Simulation summary

α-cristobalite SiO2(101) slab with single (Q3) silanols at a coverage of 4.9 nm⁻², Sc atom (bonded to 11 C, and to O of the surface) of intact adsorbed ScCp3, coverage 0.61 per nm²
functional: r2SCAN ΔSCF on r2SCAN+rVV10 geometries
remark: not checked against measurements; partly dissociated, with a bond stretched by over 18%; less sure for a transition metal in a compound
core-level Sc 2p3/2 binding-energy shift (relative to Sc bonded to 15 C in gaseous ScCp3): -0.70 eV
initial-state part of the Sc 2p3/2 shift (relative to Sc bonded to 15 C in gaseous ScCp3): -0.18 eV
final-state (screening) part of the Sc 2p3/2 shift (relative to Sc bonded to 15 C in gaseous ScCp3): -0.52 eV